crystal	space group	case	method	total Huang-Rhys (HR) factor of the defect centre	acceptor emission bandwidth at RT [eV]
MgLa2O4	Cmce	point defect Ca_La	the study of a defect (r2SCAN, along one configuration coordinate)	24.7	0.70
Bi3YO6	R-3	point defect Pb_Bi	the study of a defect (r2SCAN, along one configuration coordinate)	18.8	0.60
Al4Sb3As	P-43m	Sn on Sb's site	the study of a defect (r2SCAN+rVV10, along one configuration coordinate)	4.7	0.22
AlBeZn3AsS4	P21	point defect P_S	the study of a defect (r2SCAN, along one configuration coordinate)	9.5	0.33